hydroxylated α-cristobalite SiO2(101) (single silanols, 4.9 OH/nm²), reaction O-H* + SiMe4 → O-SiMe3* + CH4 (first ligand exchange), lateral cell size 1.63 nm² | HSE06-D3(BJ)//r2SCAN+rVV10 | calculated E_gap (thin slab, incl. surface states, before reaction) 7.75 eV | highest occupied level of the slab relative to the vacuum level before the reaction -9.20 eV | slab LUMO energy relative to vacuum before the reaction step -1.44 eV | calculated E_LUMO − E_HOMO of the thin slab in the TS configuration (surface states counted) 6.61 eV | calculated band gap of the thin slab after the reaction step (surface states included, any gas-phase product removed) 6.86 eV | ε_HOMO of the product slab relative to the vacuum level after removal of any volatile product -8.07 eV